DFT results

compound & symmetry & theory & ΔH_mix relative to MoSi2 (P6222) and MoGe2 (P6222) [meV atom⁻¹] \\
\hline
MoSiGe & P3_212 & vdW-DF3-opt1 & 28.18 \\